DFT results

According to VASP (mBJ), AlGaAs2 with a thickness of 1.15 µm and a doping concentration of 1 × 10¹⁵ cm⁻³ (remark: an upper limit) has a log10 of the tunnelling current at breakdown of -20 A/cm².